Nd3ScO6 (R-3, no. 148) / Boltzmann equation in r²SCAN / share of the lattice thermal conductivity that is tunnelling between modes at 300 K by the Boltzmann equation in r2SCAN: 4.77 % / ratio of the best direction's lattice thermal conductivity to the worst's at 300 K by the Boltzmann equation in r2SCAN: 1.15 / lattice thermal conductivity in its worst direction at 300 K by the Boltzmann equation in r2SCAN: 7.59 W/(m K) / mean width of the phonons, as a share of their frequency, in r2SCAN at 300 K: 1.9 % / mean lattice thermal conductivity in r2SCAN at 300 K: 8.32 W/(m K)
CuGeAsTe (R3m) / Boltzmann equation in r²SCAN+rVV10 / share of the lattice thermal conductivity that is tunnelling between modes at 300 K by the Boltzmann equation in r2SCAN: 0.39 % / mean width of the phonons, as a share of their frequency, at 300 K by the Boltzmann equation in r2SCAN: 0.84 %